Simulation summary

With r2SCAN + spin-orbit coupling, we obtain for holes in B1 Ga1 H3 Na1 O10 P2 [#15] (remark: The holes are so heavy that they may hop rather than move in bands, which the calculation assumes) a Seebeck coefficient S at T = 900 K and doping concentration 1e+18 cm⁻³ of 876 μV/K, a Seebeck coefficient S at T = 900 K and doping concentration 1e+19 cm⁻³ of 678 μV/K, a Seebeck coefficient S at T = 900 K and doping concentration 1e+20 cm⁻³ of 480 μV/K and a Seebeck coefficient S at T = 900 K and doping concentration 1e+21 cm⁻³ of 281 μV/K.
With r2SCAN+U, we obtain for perovskite terbium chromite (at 300 K) a cubic-to-harmonic force ratio in percent at classical thermal displacements of 14, a percentage share of four-phonon interactions in the scattering of heat-conducting phonons of 6 and a percentage of κ_lat carried by phonon coherences of 4.